MoRuAl₄ in Cmmm, (010) slab, 8.5 Å thick
functional: vdW-DF-cx
E_vac − EF: 3.7 eV

SrTeF₆ in C2/m, (100) slab, 8.9 Å thick
functional: LDA
EA: 3.1 eV